Ir3Rh [Pm-3m], (111) surface, 17.6 Å film
functional: PBEsol
calculated bandgap energy: 0.00 eV